| Formula | Case | Method | Remark | Energy barrier with respect to the adsorbed state [eV] | ΔE‡ relative to the separated reactants [eV] | Reaction energy with the products still adsorbed, referenced to the separated reactants [eV] |
|---|---|---|---|---|---|---|
| amorphous Al2O3 with 7.2 OH per nm², carrying the product of O-H* + MoCp2H2 → O-MoH2(C5H5)* + CpH | reaction MoH2(C5H5)* + H2 → MoH3(C5H5)* + H* (with that H on an atom that held the fragment), 1.11 nm² surface unit cell | rev-vdW-DF2//r²SCAN+rVV10 | not checked against measurements; one patch of a glass that a learned potential made; the slab has a lower form | 1.15 | 1.05 | 0.56 |